A sheet of BiSbS3 (on the lattice of BiSbSe3) was studied in GGA-PBEsol (remark: doubtful), where its IP equals 6.18 eV.
A sheet of BiSbI6 (-1% uniaxial strain along a shortest lattice vector) was studied in LDA, where its IP equals 6.15 eV.